Simulation summary

Ta5NbAs3P3 (space group P3m1), B substituting for P (site 1 of 3), 1 in 9 | DFT (r2SCAN) | N(E) within ~0.4 eV of EF 0.345 states/eV per atom
Ca2TiPd3Sb4 (space group C222), P substituting for Sb (site 1 of 3), 1 in 12 | DFT (PBEsol) | N(E) within ~0.4 eV of EF 0.492 states/eV per atom | spin polarization near EF 1.65 %
monoclinic NbWS3Te (space group Pm), neutral vacancy on the niobium sublattice (V_Nb), 36-atom supercell | rVV10 | N(E) within ~0.4 eV of EF 0.513 states/eV per atom
trigonal TaMoS2Se2 (space group P3m1), iodine-for-selenium substitution (I_Se) (site 1 of 4), site fraction 1/12 | rVV10 | N(E) within ~0.4 eV of EF 0.492 states/eV per atom
hexagonal Nb3S4 (space group P6_3/m), bromine-for-sulfur substitution (Br_S) (6-fold site), 6.25% Br-doped | hybrid DFT (HSE06) | N(E) within ~0.4 eV of EF 0.295 states/eV per atom
GaAl2N2As (space group P1), neutral Al vacancy (next to 1 N), 24-atom cell | HSE12s+SOC | N(E) within ~0.4 eV of EF 0.116 states/eV per atom
cubic SrLaAuIn (space group F-43m), lutetium-for-lanthanum substitution (Lu_La), site fraction 1/8 | DFT (r2SCAN) | N(E) within ~0.4 eV of EF 0.621 states/eV per atom
rhombohedral TaWMoP3 (space group R3), zirconium-for-tantalum substitution (Zr_Ta), site fraction 1/4 | DFT (PBEsol) | N(E) within ~0.4 eV of EF 0.444 states/eV per atom
tetragonal Sr4In2Au6SnGe7 (space group I-42m) | r2SCAN+SOC | N(E) within ~0.4 eV of EF 0.267 states/eV per atom
tetragonal VW2Ge3Si3 (space group I4mm) | hybrid DFT (HSE06) | N(E) within ~0.4 eV of EF 0.221 states/eV per atom
tetragonal La4Al2O (space group I4/mmm) | hybrid DFT (HSE06) | N(E) within ~0.4 eV of EF 0.615 states/eV per atom
tetragonal Y3ZnAl2 (space group P4/mmm) | WC | N(E) within ~0.4 eV of EF 0.598 states/eV per atom